Relaxed structures from a DFT study of Mg on Ga's site at the Ga core of the Frank partial of vacancy type in GaAs (F-43m)

They can include metastable forms and reference structures, such as a clean host or a free molecule. Learned potentials proposed many of the starting structures, and made any amorphous part.

The defect in the dipole's cell (As308Ga307Mg, charge +1), relaxed in r2SCAN:
616
Lattice="21.3215 -21.2769 -1.8854 20.0624 21.2769 1.9412 0 0 16.0337" pbc="T T T"
As 23.972 -11.878 0.049
Ga 26.293 -11.047 0.028
As 26.297 -8.589 0.033
Ga 28.549 -7.627 0.009
As 33.075 -7.478 0.025
Ga 7.863 -6.634 0.044
Ga 35.271 -6.273 0.048
As 28.527 -5.217 0.022
Ga 24.009 -4.558 0.039
As 7.914 -4.167 0.032
As 35.289 -3.742 0.043
Ga 10.277 -3.614 -0.032
Ga 3.35 -2.955 0.031
As 24.055 -2.12 0.013
Ga 26.305 -1.248 -0.005
As 3.491 -0.472 0.043
As 37.711 -0.355 0.048
As 19.107 -18.341 0.091
Ga 21.496 -17.58 0.094
As 21.586 -15.118 0.072
Ga 23.944 -14.34 0.059
Ga 16.963 -14.086 0.075
As 17.008 -11.625 0.069
Ga 19.354 -10.945 0.064
Ga 12.437 -10.388 0.075
As 19.38 -8.498 0.061
As 12.448 -7.937 0.088
Ga 21.702 -7.76 0.051
Ga 14.818 -7.384 0.058
As 21.708 -5.315 0.05
As 14.848 -4.954 0.06
Ga 17.194 -4.328 0.065
Ga 30.583 -3.903 0.061
Ga 37.641 -2.854 0.052
As 17.242 -1.91 0.088
Ga 29.558 -1.717 0.116
Ga 19.554 -1.175 0.064
Ga 12.7 -0.594 0.095
Ga 14.963 2.114 0.22
As 12.608 1.735 0.872
Ga 9.473 7.562 1.785
As 27.617 -1.997 1.945
As 7.361 6.178 1.938
As 14.094 7.647 1.922
As 9.533 10.019 1.876
Ga 11.687 11.315 1.904
Ga 27.462 -14.295 2.034
As 27.476 -11.795 2.04
Ga 29.688 -10.627 2.016
As 29.761 -8.168 2.038
Ga 25.148 -7.787 2.04
Ga 31.905 -6.808 2.037
As 25.152 -5.337 2.038
Ga 27.42 -4.442 2.042
As 4.503 -3.834 2.033
Ga 6.891 -3.164 2.034
Ga 34.044 -2.981 2.036
Ga 22.98 -1.259 2.032
As 7.169 -0.652 2.023
As 34.075 -0.31 2.038
Ga 4.809 0.317 2.021
Ga 31.939 1.05 2.005
As 22.979 1.172 2.041
Ga 25.271 1.96 1.99
As 4.969 2.816 2.01
As 32.188 3.524 1.994
Ga 7.377 3.605 2.017
Ga 34.574 4.063 2.016
As 25.302 4.365 2.015
As 18.537 4.522 2.044
Ga 27.625 4.996 1.961
Ga 20.819 5.307 2.022
As 34.667 6.543 2.008
As 27.727 7.409 1.992
As 20.845 7.744 1.994
Ga 30.113 7.893 1.996
Ga 23.154 8.49 1.992
Ga 16.334 8.583 1.963
As 30.128 10.343 1.996
As 23.186 10.929 1.983
As 16.306 11.024 1.95
Ga 25.525 11.606 1.993
Ga 18.608 11.868 1.964
As 25.562 14.052 1.981
As 18.634 14.323 1.956
Ga 20.972 15.106 1.967
As 21.041 17.565 1.96
As 22.68 -18.409 2.102
Ga 17.947 -17.484 2.093
As 25.12 -15.151 2.067
As 18.069 -15.006 2.08
Ga 20.431 -14.277 2.077
As 20.482 -11.815 2.067
As 13.555 -11.315 2.069
Ga 22.818 -11.052 2.056
Ga 15.911 -10.704 2.073
As 22.838 -8.596 2.051
As 15.926 -8.257 2.074
As 8.958 -7.56 2.055
Ga 18.274 -7.62 2.066
Ga 11.309 -6.957 2.064
As 18.296 -5.185 2.07
As 11.324 -4.476 2.07
Ga 20.61 -4.46 2.057
As 31.909 -4.323 2.055
Ga 13.734 -4.113 2.066
As 20.678 -2.021 2.06
As 13.706 -1.719 2.074
Ga 16.082 -1.077 2.08
Ga 38.942 0.456 2.056
As 16.266 1.313 2.097
Ga 18.532 2.093 2.067
Ga 13.996 5.255 2.127
As 11.573 4.739 2.536
As 12.75 1.496 3.388
As 10.85 6.875 3.661
Ga 12.897 8.27 3.903
As 12.892 10.701 3.919
As 15.145 14.248 3.944
As 17.498 17.6 3.95
Ga 26.275 -11.051 4.044
As 26.281 -8.595 4.046
As 12.448 -7.932 4.045
Ga 28.5 -7.565 4.026
As 33.081 -7.492 4.04
As 28.581 -5.172 4.035
Ga 24.02 -4.571 4.045
Ga 30.598 -3.703 4.042
Ga 3.35 -2.959 4.029
As 24.079 -2.125 4.046
Mg 29.298 -1.588 4.026
Ga 26.343 -1.291 4.027
As 3.498 -0.476 4
Ga 1.159 0.396 3.996
As 30.638 0.53 4.026
Ga 35.342 0.525 4.043
As 26.399 1.12 4.018
Ga 28.674 1.879 3.984
Ga 15.045 2.109 4.028
As 8.556 2.611 4.045
As 35.623 3.061 4.029
Ga 3.751 3.649 3.996
As 28.771 4.228 4.005
As 21.909 4.451 4.036
Ga 31.19 4.534 4.014
Ga 24.2 5.211 4.015
Ga 17.43 5.348 4.046
As 31.23 6.979 4.009
Ga 33.601 7.509 4.015
As 24.272 7.633 4.001
As 17.437 7.779 3.987
Ga 26.613 8.274 3.997
Ga 19.73 8.59 3.996
As 26.645 10.707 3.994
As 19.746 11.037 3.975
Ga 29.016 11.26 4
Ga 15.126 11.769 3.952
Ga 22.069 11.801 3.984
As 22.117 14.256 3.973
Ga 24.47 14.972 3.983
Ga 17.46 15.13 3.956
Ga 19.866 18.399 3.959
As 19.961 20.877 3.951
As 19.109 -18.343 4.102
Ga 21.497 -17.585 4.107
As 21.582 -15.123 4.085
Ga 23.939 -14.348 4.075
Ga 16.966 -14.087 4.083
As 23.961 -11.885 4.063
As 17.01 -11.627 4.075
Ga 19.357 -10.945 4.072
Ga 12.44 -10.383 4.06
As 19.384 -8.497 4.069
Ga 21.707 -7.761 4.059
Ga 14.814 -7.367 4.084
Ga 7.856 -6.63 4.059
Ga 35.27 -6.27 4.059
As 21.713 -5.314 4.059
As 14.839 -4.931 4.093
Ga 17.19 -4.326 4.076
As 7.899 -4.16 4.063
As 35.277 -3.734 4.053
Ga 37.631 -2.85 4.065
As 17.243 -1.907 4.066
Ga 19.553 -1.169 4.054
Ga 12.708 -0.788 4.135
As 37.693 -0.351 4.06
Ga 8.244 0.112 4.147
As 19.577 1.262 4.099
Ga 21.876 2.017 4.056
As 15.172 4.501 4.088
Ga 10.267 -3.639 4.176
Ga 11.029 3.088 4.252
As 10.351 -1.221 4.814
Ga 9.559 7.32 5.786
As 9.6 9.865 5.83
As 7.349 6.141 5.901
As 13.993 7.519 5.938
Ga 11.689 11.294 5.924
Ga 27.496 -14.317 6.048
As 27.491 -11.812 6.035
Ga 29.717 -10.674 5.954
As 29.772 -8.2 5.993
Ga 25.144 -7.783 6.049
Ga 31.904 -6.818 6.04
Ga 27.418 -4.439 6.024
As 31.91 -4.33 6.026
As 4.467 -3.849 6.041
Ga 4.662 0.338 6.03
Ga 31.947 1.058 6.035
As 23.002 1.158 6.047
Ga 25.275 1.966 6.035
As 4.952 2.818 5.999
As 32.193 3.527 6.045
Ga 7.376 3.597 6.017
Ga 34.585 4.064 6.038
As 25.304 4.367 6.028
Ga 27.616 5.017 6.027
Ga 20.803 5.299 6.041
As 34.668 6.543 6.027
As 27.733 7.422 6.016
As 20.854 7.738 5.998
Ga 30.123 7.897 6.016
Ga 16.245 8.515 5.98
Ga 23.16 8.489 6.003
As 30.131 10.344 6.008
As 23.187 10.927 5.989
As 16.279 10.978 5.961
Ga 25.529 11.592 5.997
Ga 18.585 11.845 5.975
As 25.561 14.042 5.99
As 18.623 14.307 5.963
Ga 20.964 15.098 5.972
As 21.039 17.559 5.962
As 22.692 -18.408 6.114
Ga 17.948 -17.484 6.104
As 25.138 -15.153 6.075
As 18.065 -15.005 6.091
Ga 20.426 -14.277 6.087
As 20.478 -11.815 6.078
As 13.542 -11.301 6.08
Ga 22.813 -11.051 6.067
Ga 15.906 -10.721 6.08
As 22.835 -8.594 6.065
As 15.926 -8.278 6.077
As 8.972 -7.567 6.061
Ga 18.272 -7.626 6.075
Ga 11.358 -7.086 6.077
As 25.149 -5.333 6.054
As 18.293 -5.192 6.076
As 11.41 -4.66 6.083
Ga 20.608 -4.465 6.065
Ga 13.746 -4.009 6.1
Ga 6.833 -3.164 6.064
Ga 34.042 -2.993 6.063
As 20.654 -2.026 6.065
As 27.617 -1.992 6.124
As 13.855 -1.566 6.142
Ga 22.964 -1.275 6.057
Ga 16.203 -1.035 6.087
As 6.921 -0.636 6.084
As 34.068 -0.313 6.052
Ga 38.955 0.453 6.059
As 16.062 1.367 6.133
Ga 18.391 2.109 6.079
As 18.508 4.535 6.07
Ga 13.897 5.072 6.073
As 12.11 3.426 6.386
As 10.38 -1.185 7.34
As 10.705 6.856 7.843
Ga 12.831 8.192 7.937
As 12.875 10.652 7.938
Ga 26.292 -11.048 8.044
As 26.295 -8.591 8.047
Ga 28.549 -7.634 8.019
As 28.528 -5.225 8.033
As 7.914 -4.167 8.048
Ga 30.593 -3.92 8.02
Ga 10.277 -3.614 7.984
Ga 3.35 -2.955 8.046
Ga 29.504 -1.767 7.99
Ga 8.331 0.209 7.963
Ga 1.156 0.397 8.035
As 30.549 0.452 8.036
Ga 35.347 0.523 8.048
As 19.583 1.256 8.044
Ga 21.881 2.015 8.046
As 8.586 2.819 8.045
As 35.627 3.054 8.043
Ga 3.771 3.649 8.005
As 28.769 4.18 8.041
As 21.915 4.449 8.04
Ga 24.203 5.21 8.042
As 31.22 6.975 8.032
Ga 33.591 7.514 8.03
As 24.269 7.632 8.013
As 17.445 7.78 7.98
Ga 26.61 8.273 8.026
Ga 19.735 8.588 7.992
As 26.641 10.705 8.006
As 19.746 11.033 7.98
Ga 29.01 11.257 8.012
Ga 15.106 11.752 7.957
Ga 22.068 11.797 7.989
As 15.14 14.24 7.952
As 22.108 14.249 7.98
Ga 24.456 14.961 7.987
Ga 17.458 15.127 7.964
As 17.501 17.6 7.956
Ga 19.874 18.402 7.965
As 19.988 20.879 7.956
As 19.108 -18.342 8.109
Ga 21.497 -17.58 8.111
As 21.586 -15.118 8.09
Ga 23.944 -14.341 8.077
Ga 16.954 -14.097 8.095
As 23.972 -11.879 8.066
As 17.002 -11.634 8.088
Ga 19.35 -10.951 8.082
Ga 12.435 -10.39 8.097
As 19.377 -8.502 8.08
As 12.447 -7.939 8.107
Ga 21.699 -7.765 8.07
As 33.076 -7.481 8.056
Ga 14.817 -7.385 8.076
Ga 7.863 -6.633 8.059
Ga 35.27 -6.272 8.069
As 21.704 -5.319 8.071
As 14.849 -4.955 8.077
Ga 24.005 -4.567 8.059
Ga 17.195 -4.328 8.083
As 35.285 -3.737 8.068
Ga 37.638 -2.852 8.073
As 24.037 -2.127 8.08
As 17.244 -1.91 8.104
Ga 26.301 -1.311 8.083
Ga 19.556 -1.175 8.085
Ga 12.7 -0.594 8.109
As 3.493 -0.472 8.059
As 37.697 -0.353 8.061
As 26.334 1.1 8.074
Ga 28.594 1.83 8.09
As 15.113 4.518 8.116
Ga 31.181 4.531 8.053
Ga 17.385 5.351 8.078
Ga 14.959 2.116 8.231
Ga 10.731 4.352 8.16
As 12.606 1.737 8.884
Ga 9.473 7.561 9.803
As 14.094 7.648 9.941
As 9.532 10.018 9.891
Ga 11.688 11.312 9.937
Ga 29.69 -10.636 10.032
As 29.763 -8.174 10.048
Ga 27.42 -4.407 10.033
As 4.504 -3.833 10.047
Ga 6.892 -3.163 10.05
As 27.733 -1.969 10.037
As 7.171 -0.652 10.039
Ga 4.81 0.317 10.037
As 4.97 2.816 10.027
Ga 7.377 3.604 10.035
Ga 34.558 4.04 10.045
As 25.297 4.366 10.048
Ga 20.817 5.307 10.045
As 7.361 6.178 9.955
As 34.656 6.525 10.034
As 27.727 7.395 10.028
As 20.844 7.744 10.007
Ga 30.11 7.89 10.04
Ga 23.153 8.491 10.016
Ga 16.335 8.582 9.979
As 30.126 10.34 10.02
As 23.185 10.93 9.997
As 16.306 11.023 9.966
Ga 25.525 11.606 10.001
Ga 18.608 11.867 9.98
As 25.562 14.053 9.991
As 18.634 14.323 9.971
Ga 20.973 15.106 9.982
As 21.042 17.565 9.975
As 22.682 -18.409 10.119
Ga 17.945 -17.487 10.112
As 25.12 -15.152 10.084
As 18.066 -15.009 10.099
Ga 20.429 -14.277 10.095
Ga 27.461 -14.296 10.051
As 20.482 -11.815 10.085
As 27.475 -11.796 10.056
As 13.549 -11.328 10.089
Ga 22.819 -11.049 10.073
Ga 15.903 -10.712 10.091
As 22.843 -8.591 10.07
As 15.922 -8.263 10.092
Ga 25.155 -7.778 10.054
As 8.957 -7.555 10.072
Ga 18.27 -7.625 10.085
Ga 11.308 -6.955 10.081
Ga 31.895 -6.803 10.055
As 25.156 -5.325 10.057
As 18.292 -5.189 10.088
As 11.324 -4.474 10.086
Ga 20.606 -4.462 10.078
As 31.888 -4.283 10.054
Ga 13.733 -4.112 10.082
Ga 34.055 -2.958 10.065
As 20.662 -2.023 10.088
As 13.702 -1.718 10.089
Ga 22.96 -1.261 10.087
Ga 16.077 -1.076 10.093
As 34.075 -0.312 10.056
Ga 38.943 0.455 10.065
Ga 31.903 0.983 10.077
As 22.962 1.171 10.072
As 16.264 1.313 10.103
Ga 25.248 1.964 10.103
Ga 18.53 2.094 10.072
As 32.168 3.473 10.053
As 18.535 4.523 10.058
Ga 27.626 4.978 10.083
Ga 13.996 5.255 10.144
As 11.573 4.739 10.553
As 12.751 1.496 11.401
As 10.851 6.876 11.678
Ga 12.9 8.266 11.926
As 12.897 10.697 11.945
Ga 28.518 -7.595 12.044
Ga 3.353 -2.96 12.045
As 3.498 -0.477 12.016
Ga 1.159 0.396 12.011
Ga 15.047 2.108 12.04
Ga 3.751 3.649 12.013
As 31.216 6.947 12.039
Ga 33.582 7.492 12.04
As 24.268 7.632 12.019
As 17.439 7.778 12.002
Ga 26.602 8.295 12.015
Ga 19.731 8.589 12.013
As 26.641 10.723 12.005
As 19.747 11.036 11.99
Ga 29.014 11.267 12.019
Ga 15.13 11.766 11.969
Ga 22.07 11.802 12
As 15.149 14.246 11.96
As 22.118 14.256 11.988
Ga 24.471 14.972 11.997
Ga 17.464 15.128 11.973
As 17.503 17.598 11.965
Ga 19.87 18.399 11.974
As 19.961 20.876 11.964
As 19.111 -18.343 12.118
Ga 21.499 -17.584 12.123
As 21.585 -15.121 12.101
Ga 23.941 -14.345 12.091
Ga 16.952 -14.101 12.1
As 23.964 -11.881 12.08
As 17.004 -11.638 12.092
Ga 19.352 -10.95 12.089
Ga 26.279 -11.047 12.061
Ga 12.439 -10.381 12.076
As 26.284 -8.587 12.063
As 19.382 -8.501 12.086
As 12.447 -7.93 12.061
Ga 21.707 -7.761 12.076
As 33.076 -7.476 12.06
Ga 14.813 -7.367 12.101
Ga 7.856 -6.626 12.076
Ga 35.274 -6.272 12.074
As 21.714 -5.315 12.077
As 28.498 -5.194 12.054
As 14.836 -4.932 12.11
Ga 24.017 -4.556 12.065
Ga 17.186 -4.327 12.093
As 7.899 -4.157 12.08
Ga 30.557 -3.901 12.056
As 35.282 -3.741 12.068
Ga 37.638 -2.853 12.079
As 24.102 -2.119 12.07
As 17.227 -1.908 12.082
Ga 29.545 -1.713 12.077
Ga 26.377 -1.257 12.071
Ga 19.532 -1.168 12.074
As 37.705 -0.354 12.07
As 30.534 0.493 12.068
Ga 35.359 0.518 12.061
As 26.399 1.132 12.07
As 19.552 1.263 12.109
Ga 21.843 2.025 12.077
As 8.557 2.611 12.062
As 35.622 3.05 12.053
As 28.742 4.122 12.067
As 15.173 4.499 12.103
As 21.909 4.457 12.054
Ga 31.131 4.492 12.065
Ga 24.209 5.207 12.069
Ga 17.43 5.346 12.062
Ga 10.267 -3.636 12.193
Ga 12.707 -0.786 12.151
Ga 8.244 0.112 12.165
Ga 11.032 3.087 12.269
As 10.351 -1.219 12.833
Ga 28.612 1.828 12.815
Ga 9.56 7.318 13.803
As 9.601 9.866 13.849
As 7.349 6.141 13.917
Ga 11.688 11.3 13.942
Ga 29.719 -10.678 13.973
As 29.777 -8.2 14.019
Ga 4.661 0.337 14.047
As 4.953 2.818 14.016
As 32.158 3.417 14.05
Ga 7.378 3.596 14.034
As 25.34 4.344 14.042
Ga 27.665 5.071 14.042
As 34.654 6.517 14.043
As 13.999 7.511 13.956
As 27.711 7.466 14.028
As 20.854 7.739 14.015
Ga 30.106 7.904 14.029
Ga 16.249 8.512 13.997
Ga 23.161 8.491 14.02
As 30.132 10.352 14.022
As 23.186 10.93 14.006
As 16.284 10.975 13.978
Ga 25.526 11.601 14.011
Ga 18.59 11.843 13.991
As 25.56 14.049 14.006
As 18.627 14.305 13.98
Ga 20.967 15.097 13.989
As 21.043 17.559 13.979
As 22.692 -18.408 14.132
Ga 17.945 -17.484 14.118
As 25.138 -15.152 14.092
As 18.066 -15.005 14.106
Ga 20.427 -14.275 14.102
Ga 27.496 -14.317 14.064
As 20.481 -11.812 14.094
As 27.491 -11.811 14.052
As 13.54 -11.303 14.093
Ga 22.817 -11.045 14.084
Ga 15.903 -10.722 14.095
As 22.843 -8.587 14.081
As 15.925 -8.28 14.092
Ga 25.154 -7.77 14.07
As 8.972 -7.563 14.077
Ga 18.27 -7.628 14.09
Ga 11.358 -7.084 14.093
Ga 31.893 -6.796 14.057
As 25.157 -5.318 14.07
As 18.29 -5.194 14.092
As 11.409 -4.659 14.1
Ga 20.603 -4.465 14.08
Ga 27.417 -4.388 14.068
As 31.887 -4.274 14.065
Ga 13.745 -4.009 14.117
As 4.467 -3.849 14.06
Ga 6.834 -3.164 14.082
Ga 34.068 -2.963 14.072
As 20.638 -2.029 14.074
As 27.749 -1.955 14.073
Ga 22.941 -1.265 14.055
Ga 16.198 -1.034 14.106
As 6.92 -0.636 14.101
As 34.126 -0.337 14.07
Ga 38.959 0.453 14.076
Ga 31.938 0.872 14.072
As 22.941 1.164 14.064
Ga 25.216 1.916 14.054
Ga 18.383 2.111 14.098
Ga 34.534 4.031 14.053
As 18.507 4.536 14.087
Ga 13.901 5.065 14.091
Ga 20.802 5.299 14.059
As 13.851 -1.566 14.16
As 16.056 1.367 14.151
As 12.111 3.424 14.404
Ga 28.616 1.821 15.303
As 10.38 -1.185 15.36
As 10.706 6.855 15.859
Ga 12.833 8.189 15.949
As 12.88 10.648 15.947
Ga 8.33 0.209 15.981
As 26.393 1.139 16.037
Ga 3.771 3.65 16.022
As 28.743 4.128 16.021
Ga 31.132 4.514 16.02
Ga 24.217 5.201 16.022
As 31.215 6.963 16.027
Ga 33.58 7.512 16.037
As 24.268 7.629 16.028
As 17.447 7.779 16
Ga 26.6 8.3 16.035
Ga 19.738 8.587 16.01
As 26.637 10.725 16.025
As 19.748 11.033 15.999
Ga 29.01 11.263 16.024
Ga 15.11 11.75 15.972
Ga 22.069 11.798 16.007
As 15.143 14.237 15.967
As 22.109 14.25 15.998
Ga 24.457 14.961 16.007
Ga 17.461 15.125 15.979
As 17.506 17.598 15.97
Ga 19.878 18.401 15.981
As 19.991 20.879 15.973
Ga 1.155 0.397 16.053
As 30.538 0.502 16.076
Ga 35.366 0.516 16.08
As 19.567 1.257 16.07
Ga 21.858 2.019 16.064
As 8.587 2.819 16.062
As 35.626 3.05 16.053
As 15.115 4.516 16.136
As 21.92 4.452 16.056
Ga 17.386 5.35 16.097
Ga 10.732 4.352 16.177
